Calculated properties

compound & space group & method & remark & largest atomic moment [μB] & magnetisation [T] & lead of parallel spins over the best other order [meV per magnetic atom] \\
\hline
La16Ni7GaO24F16 & P-1 & r2SCAN+U & the magnetic order is undecided & 1.68 & 0.04 & -54 \\
Ba4Fe6O12(SeO4) & I-43m, no. 217 & r2SCAN+rVV10 & - & 3.47 & 0.00 & -501 \\